According to HSE06 on r2SCAN geometries, a Zn atom (neighbours O at 1.87, 1.91, 2.09 and 2.35 Å; H at 1.82 Å; nearest metal Ga at 3.08 Å; 1.82 Å from the defect) at interstitial H (charge 0; as H on metal; nearest metals Zn at 1.8 Å, Zn at 1.8 Å, Zn at 3.4 Å, Zn at 3.4 Å and Ga at 3.5 Å) in reduced-density amorphous InGaZnO4 (ρ = 5.53 g cm⁻³) (remark: a learned potential made the glass; the isotropic part lacks core polarization; this form is never the stable one in HSE06) has a contact hyperfine coupling to the Zn-67 nucleus of -53.5 MHz, a smallest-magnitude principal component of the zinc-67 hyperfine interaction of -37.3 MHz, a principal value of A(⁶⁷Zn) with the second-largest magnitude of -55.5 MHz and a largest-magnitude principal component of the zinc-67 hyperfine interaction of -67.8 MHz.

According to HSE06 on r2SCAN geometries, a Zn atom (neighbours O at 1.91, 1.99, 2.04 and 2.15 Å; H at 1.71 Å; nearest metal Ga at 2.98 Å; 1.71 Å from the defect) at interstitial H (charge 0; as H on metal; nearest metals Zn at 1.7 Å, Zn at 1.9 Å, Zn at 2.7 Å, In at 2.8 Å and Zn at 2.8 Å) in amorphous phase of In-Ga-Zn-O with 1:3:2 cation stoichiometry (remark: a learned potential made the glass; the isotropic part lacks core polarization; this form is never the stable one in HSE06) has a contact hyperfine coupling to the Zn-67 nucleus of -2.0 MHz, a smallest-magnitude principal component of the zinc-67 hyperfine interaction of -10.1 MHz, a principal value of A(⁶⁷Zn) with the second-largest magnitude of -13.9 MHz and a largest-magnitude principal component of the zinc-67 hyperfine interaction of 18.2 MHz.

According to LAK on r2SCAN geometries, a Zn atom (neighbours O at 1.94, 1.95 and 2.01 Å; nearest metal Zn at 2.97 Å; 1.95 Å from the defect) at an O vacancy (charge +1; the missing O was bonded to 1 Ga and 2 Zn; nearest metals Ga at 1.8 Å, Zn at 2.0 Å, Zn at 2.7 Å, Zn at 2.8 Å and Zn at 2.8 Å) in amorphous gallium zinc oxide with an atomic Ga:Zn ratio of 1:5 (remark: not checked against measurements; a learned potential made the glass; the isotropic part lacks core polarization; this form is never the stable one in HSE06) has a contact hyperfine coupling to the Zn-67 nucleus of 50.2 MHz, a smallest-magnitude principal component of the zinc-67 hyperfine interaction of 42.5 MHz, a principal value of A(⁶⁷Zn) with the second-largest magnitude of 45.6 MHz and a largest-magnitude principal component of the zinc-67 hyperfine interaction of 62.6 MHz.

According to LAK on r2SCAN geometries, a Zn atom (neighbours O at 1.90, 2.00 and 2.00 Å; nearest metal Zn at 2.84 Å; 1.88 Å from the defect) at an O vacancy (charge +1; the missing O was bonded to 1 Ga and 3 Zn; nearest metals Zn at 1.7 Å, Zn at 1.9 Å, Zn at 2.2 Å, Zn at 2.9 Å and Ga at 2.9 Å) in amorphous phase of In-Ga-Zn-O with 1:3:6 cation stoichiometry (remark: not checked against measurements; a learned potential made the glass; the isotropic part lacks core polarization; this form is never the stable one in HSE06) has a contact hyperfine coupling to the Zn-67 nucleus of 91.0 MHz, a smallest-magnitude principal component of the zinc-67 hyperfine interaction of 83.0 MHz, a principal value of A(⁶⁷Zn) with the second-largest magnitude of 86.0 MHz and a largest-magnitude principal component of the zinc-67 hyperfine interaction of 103 MHz.

According to DFT-r2SCAN, a Zn atom (neighbours O at 1.99, 2.00, 2.01 and 2.04 Å; H at 1.70 Å; nearest metal Zn at 3.02 Å; 1.7 Å from the defect) at interstitial H (charge 0; as H on metal; nearest metals Zn at 1.7 Å, Zn at 1.7 Å, Zn at 3.3 Å, Ga at 3.4 Å and In at 3.5 Å) in amorphous In-Ga-Zn oxide (In:Ga:Zn = 1:1:4) (remark: a learned potential made the glass; the structure isn't a minimum in HSE06; the isotropic part lacks core polarization; this form is never the stable one in HSE06) has a contact hyperfine coupling to the Zn-67 nucleus of -49.3 MHz, a smallest-magnitude principal component of the zinc-67 hyperfine interaction of -34.6 MHz, a principal value of A(⁶⁷Zn) with the second-largest magnitude of -44.9 MHz and a largest-magnitude principal component of the zinc-67 hyperfine interaction of -68.2 MHz.

At the LAK on r2SCAN geometries level, a Zn atom (neighbours O at 1.94, 1.97, 2.01 and 2.05 Å; nearest metal In at 2.96 Å; 4.77 Å from the defect) at an O vacancy (charge +1; the missing O was bonded to 1 In, 1 Ga and 1 Zn; nearest metals Ga at 2.0 Å, Zn at 2.0 Å, In at 2.9 Å, Ga at 3.1 Å and Ga at 3.2 Å) in amorphous phase of In-Ga-Zn-O with 1:2:1 cation stoichiometry (remark: not checked against measurements; a learned potential made the glass; the isotropic part lacks core polarization; this form is never the stable one in HSE06) shows a contact hyperfine coupling to the Zn-67 nucleus of 11.9 MHz, a smallest-magnitude principal component of the zinc-67 hyperfine interaction of 11.1 MHz, a principal value of A(⁶⁷Zn) with the second-largest magnitude of 11.5 MHz and a largest-magnitude principal component of the zinc-67 hyperfine interaction of 13.2 MHz.

According to DFT-r2SCAN, a Zn atom (neighbours O at 2.02, 2.04, 2.07, 2.11 and 2.13 Å; nearest metal Zn at 2.81 Å; 3.73 Å from the defect) at interstitial H (charge 0; as H on metal; nearest metals Zn at 1.7 Å, In at 2.1 Å, In at 2.5 Å, Zn at 2.9 Å and Zn at 3.0 Å) in amorphous indium zinc oxide with an atomic In:Zn ratio of 1:2 (remark: a learned potential made the glass; the structure isn't a minimum in HSE06; the isotropic part lacks core polarization; this form is never the stable one in HSE06) has a contact hyperfine coupling to the Zn-67 nucleus of -9.9 MHz, a smallest-magnitude principal component of the zinc-67 hyperfine interaction of -7.9 MHz, a principal value of A(⁶⁷Zn) with the second-largest magnitude of -9.9 MHz and a largest-magnitude principal component of the zinc-67 hyperfine interaction of -11.9 MHz.

At the LAK on r2SCAN geometries level, a Zn atom (neighbours O at 1.94, 2.02 and 2.02 Å; nearest metal Zn at 2.88 Å; 1.87 Å from the defect) with the most spin in its sphere at an O vacancy (charge +1; the missing O was bonded to 2 In and 2 Zn; nearest metals Zn at 1.9 Å, Zn at 2.0 Å, In at 2.4 Å, In at 2.5 Å and Ga at 3.3 Å) in amorphous phase of In-Ga-Zn-O with 2:1:1 cation stoichiometry (remark: not checked against measurements; a learned potential made the glass; it may ionize in a larger cell; the isotropic part lacks core polarization; this form is never the stable one in HSE06) shows a contact hyperfine coupling to the Zn-67 nucleus of 373 MHz, a smallest-magnitude principal component of the zinc-67 hyperfine interaction of 364 MHz, a principal value of A(⁶⁷Zn) with the second-largest magnitude of 365 MHz and a largest-magnitude principal component of the zinc-67 hyperfine interaction of 389 MHz.

According to DFT-r2SCAN, a Zn atom (neighbours O at 1.94, 1.95, 1.98 and 2.17 Å; nearest metal Ga at 3.01 Å; 5.29 Å from the defect) at an O vacancy holding one H (charge 0; as H on metal; the missing O was bonded to 2 Ga and 1 Zn; nearest metals Zn at 1.9 Å, Ga at 2.0 Å, Ga at 2.0 Å, Zn at 2.5 Å and Ga at 3.3 Å) in amorphous gallium zinc oxide with an atomic Ga:Zn ratio of 1:2 (remark: not checked against measurements; a learned potential made the glass; it may ionize in a larger cell; the isotropic part lacks core polarization; this form is never the stable one in HSE06) has a contact hyperfine coupling to the Zn-67 nucleus of 33.1 MHz, a smallest-magnitude principal component of the zinc-67 hyperfine interaction of 31.9 MHz, a principal value of A(⁶⁷Zn) with the second-largest magnitude of 32.8 MHz and a largest-magnitude principal component of the zinc-67 hyperfine interaction of 34.6 MHz.

According to DFT-r2SCAN, a Zn atom (neighbours O at 1.90, 1.92, 1.99 and 2.12 Å; nearest metal Ga at 2.83 Å; 6.59 Å from the defect) at an O vacancy (charge +1; the missing O was bonded to 3 In and 1 Zn; nearest metals In at 2.3 Å, In at 2.4 Å, Zn at 2.5 Å, In at 2.8 Å and Ga at 3.0 Å) in amorphous In-Ga-Zn oxide (In:Ga:Zn = 2:1:3) (remark: not checked against measurements; a learned potential made the glass; the isotropic part lacks core polarization; this form is never the stable one in HSE06) has a contact hyperfine coupling to the Zn-67 nucleus of -7.2 MHz, a smallest-magnitude principal component of the zinc-67 hyperfine interaction of -6.3 MHz, a principal value of A(⁶⁷Zn) with the second-largest magnitude of -7.2 MHz and a largest-magnitude principal component of the zinc-67 hyperfine interaction of -7.9 MHz.

At the DFT-r2SCAN level, a Zn atom (neighbours O at 1.96, 1.98, 2.03 and 2.03 Å; nearest metal Zn at 3.08 Å; 2.02 Å from the defect) at an O vacancy (charge +1; the missing O was bonded to 2 Ga and 1 Zn; nearest metals Ga at 1.5 Å, Ga at 1.8 Å, Zn at 2.0 Å, In at 3.2 Å and Zn at 3.2 Å) in amorphous phase of In-Ga-Zn-O with 1:1:2 cation stoichiometry (remark: not checked against measurements; a learned potential made the glass; the structure isn't a minimum in HSE06; the isotropic part lacks core polarization; this form is never the stable one in HSE06) shows a contact hyperfine coupling to the Zn-67 nucleus of -15.8 MHz, a smallest-magnitude principal component of the zinc-67 hyperfine interaction of -12.6 MHz, a principal value of A(⁶⁷Zn) with the second-largest magnitude of -16.7 MHz and a largest-magnitude principal component of the zinc-67 hyperfine interaction of -18.0 MHz.

According to DFT-r2SCAN, a Zn atom (neighbours O at 1.89, 1.99 and 2.00 Å; nearest metal Zn at 2.85 Å; 2.96 Å from the defect) at an O vacancy (charge +1; the missing O was bonded to 2 Ga and 1 Zn; nearest metals Ga at 1.7 Å, Ga at 2.9 Å, Zn at 3.0 Å, Ga at 3.0 Å and Ga at 3.7 Å) in amorphous gallium zinc oxide with an atomic Ga:Zn ratio of 1:1 (remark: not checked against measurements; a learned potential made the glass; the isotropic part lacks core polarization; this form is never the stable one in HSE06) has a contact hyperfine coupling to the Zn-67 nucleus of 3.7 MHz, a smallest-magnitude principal component of the zinc-67 hyperfine interaction of 3.4 MHz, a principal value of A(⁶⁷Zn) with the second-largest magnitude of 3.5 MHz and a largest-magnitude principal component of the zinc-67 hyperfine interaction of 4.3 MHz.

According to LAK on r2SCAN geometries, a Zn atom (neighbours O at 1.87, 1.91 and 2.00 Å; H at 1.63 Å; nearest metal Zn at 2.85 Å; 1.63 Å from the defect) at interstitial H (charge 0; as H on metal; nearest metals Zn at 1.6 Å, Zn at 1.9 Å, In at 2.4 Å, Zn at 3.1 Å and Zn at 3.2 Å) in amorphous indium zinc oxide with an atomic In:Zn ratio of 1:1 (remark: a learned potential made the glass; the structure isn't a minimum in HSE06; the isotropic part lacks core polarization; this form is never the stable one in HSE06) has a contact hyperfine coupling to the Zn-67 nucleus of -35.5 MHz, a smallest-magnitude principal component of the zinc-67 hyperfine interaction of -15.9 MHz, a principal value of A(⁶⁷Zn) with the second-largest magnitude of -35.6 MHz and a largest-magnitude principal component of the zinc-67 hyperfine interaction of -55.0 MHz.

According to LAK on r2SCAN geometries, a Zn atom (neighbours O at 1.90, 1.99 and 2.05 Å; nearest metal Zn at 2.66 Å; 2.17 Å from the defect) with the most spin in its sphere at an O vacancy (charge +1; the missing O was bonded to 1 In and 3 Zn; nearest metals Zn at 2.0 Å, Zn at 2.2 Å, In at 2.4 Å, Zn at 2.8 Å and Zn at 3.4 Å) in amorphous indium zinc oxide with an atomic In:Zn ratio of 1:3 (remark: not checked against measurements; a learned potential made the glass; it may ionize in a larger cell; the isotropic part lacks core polarization; this form is never the stable one in HSE06) has a contact hyperfine coupling to the Zn-67 nucleus of 322 MHz, a smallest-magnitude principal component of the zinc-67 hyperfine interaction of 312 MHz, a principal value of A(⁶⁷Zn) with the second-largest magnitude of 312 MHz and a largest-magnitude principal component of the zinc-67 hyperfine interaction of 341 MHz.

According to LAK on r2SCAN geometries, a Zn atom (neighbours O at 1.95, 1.98, 2.01 and 2.26 Å; nearest metal Zn at 2.83 Å; 2.08 Å from the defect) at an O vacancy (charge +1; the missing O was bonded to 2 In and 2 Zn; nearest metals In at 2.0 Å, Zn at 2.1 Å, In at 2.5 Å, Zn at 2.6 Å and Zn at 3.4 Å) in amorphous indium zinc oxide with an atomic In:Zn ratio of 1:5 (remark: not checked against measurements; a learned potential made the glass; it may ionize in a larger cell; the isotropic part lacks core polarization; this form is never the stable one in HSE06) has a contact hyperfine coupling to the Zn-67 nucleus of 10.6 MHz, a smallest-magnitude principal component of the zinc-67 hyperfine interaction of 8.9 MHz, a principal value of A(⁶⁷Zn) with the second-largest magnitude of 10.0 MHz and a largest-magnitude principal component of the zinc-67 hyperfine interaction of 12.8 MHz.